Simulation summary

KCdIrCl6 (space group P312) was studied in r²SCAN+rVV10, where its hole mass (in the ab plane) equals 5.5 m_e and its hole mass (along c) equals 4.9 m_e.

Within r²SCAN+rVV10, Sr5Se7 (space group P-1) is found to have a hole mass (at 12° from [1−11]) of 1.3 m_e, a hole mass (at 16° from a) of 1.6 m_e and a hole mass (at 18° from [1−1−1]) of 2.7 m_e.

Within r²SCAN+rVV10, orthorhombic Rb2LiVS4 (space group Fddd, #70) is found to have a hole mass (along a) of 1.2 m_e and a hole mass (along b) of 1.6 m_e.

Within DFT-r2SCAN, tetragonal Ba4SnF10 (space group I4/m, #87) is found to have a hole mass (along c) of 2.5 m_e.